DFT results

Crystal  Case  Theory  Remark  Core-level Ti 2p3/2 binding-energy shift (relative to the substrate's own line) [eV]  Initial-state part of the Ti 2p3/2 shift (relative to the substrate's own line) [eV]  Final-state (screening) part of the Ti 2p3/2 shift (relative to the substrate's own line) [eV]
clean TiN(100) surface  surface Ti atom (bonded to 5 N, and to C of the adsorbate; level with the adsorbate-free surface's top heavy atom; one of 2 alike) beside intact adsorbed hexafluorobutadiene, coverage 0.86 per nm²  r²SCAN ΔSCF on r²SCAN+rVV10 geometries  its lab check passed, but had no case like this; partly dissociated, with a bond stretched by over 18%; at best metastable, as a reacted form is lower  0.20  0.19  0.01
bare TiSi2 (001) substrate (C54 phase)  surface Ti atom (bonded to 10 Si, and to Ru of the adsorbate; 2.1 Å below the adsorbate-free surface's top heavy atom) beside reacted RuO4 (split into O3Ru (on Si and Ti) and O (on Si and Ti)), coverage 0.64 per nm²  r²SCAN ΔSCF on r²SCAN+rVV10 geometries  its lab check passed, but had no case like this; the thin slab distorts; the surface is metastable, as it has a lower form; other products may be lower  0.34  0.49  -0.15